Computed values

Crystal; Symmetry; Theory; CBM effective mass [mₑ]
AgAsNaRb; P21/m; r2SCAN+rVV10; 0.31
Ag5Au3S4; P1; r2SCAN; 0.43
GaI3Li; P21/m; r2SCAN+rVV10; 1.40
As2HfO8Pb; C2/m; r2SCAN; 0.71
Na2Cu3Ge4O12; P-1; r2SCAN; 3.30
beta-Hf2O9P2; -; r2SCAN; 1.70
C12H32CuLi2O18; P1; r2SCAN+rVV10; 15.00
BF4H3S; P-1; r2SCAN+rVV10; 2.30